r2SCAN+rVV10 gives Ca₂SnS₄ in I4̄2m a density of 3.09 g/cm³, an energy above competing phases of 161 meV/atom and a cohesive energy of 4.37 eV/atom. Experiment gives Ca2SnS4 (orthorhombic, Pnma) a density of 2.9256 g/cm³ (calculated from X-ray cell). DFT (r2SCAN) gives BaSc₂Sn₃ in P1̄ (remark: the magnetic order is undecided) a magnetic moment of 0.00 μB per atom. DFT (r2SCAN) predicts that ScZrN in P4/mmm has a volume of 15.4 Å³ per atom. DFT (r2SCAN) predicts that ZrNb5C6 in C2/m has a magnetic moment of 0.00 μB per atom. r2SCAN+rVV10 predicts that potassium trivanadate in P2₁/m has a formation energy of -2.56 eV per atom. DFT (r2SCAN) gives Li4CaSeI4 in I4/mmm a magnetic moment of 0.00 μB per atom. DFT (r2SCAN) gives PtHg₃ in Cmmm a volume of 23.4 Å³ per atom. DFT (r2SCAN) predicts that Sr₂ZnGeS₅ in C2/c has a magnetic moment of 0.00 μB per atom.